DFT results

| Formula | Symmetry | Method | Mean imaginary part of the interband dielectric function from 800 to 2500 nm |
|---|---|---|---|
| Mo5CrGa2 | P-4m2 | r2SCAN | 52 |